First-principles data

When the Ga recoil in gallium antimonide (GaSb) (space group F-43m, #216) (4-fold coordinated by Sb, 144 atoms in the cell, 0 K, knock-on direction ≈3° from [110] and 38° from an outward bond vector, Ga atom 4.3 Å ahead and 0.2 Å off that line) is calculated with r²SCAN molecular dynamics (remark: not checked against measurements), the TDE for any surviving defect is 7.93 eV and the minimum recoil energy to create a vacancy–interstitial pair of either the recoiling atom or another atom is 7.93 eV.
We ran r²SCAN molecular dynamics on a recoiling N atom in BN (space group F-43m) (bonded to 4 B, 184-atom cell at 0 K, kicked about 3° off [100], 52° from pointing at a bonded neighbour, on a line that passes 0.2 Å from the N atom 3.6 Å ahead) (remark: not checked against measurements) and found that its TDE for any surviving defect is 28.4 eV and its minimum recoil energy to create a vacancy–interstitial pair of either the recoiling atom or another atom is 28.4 eV.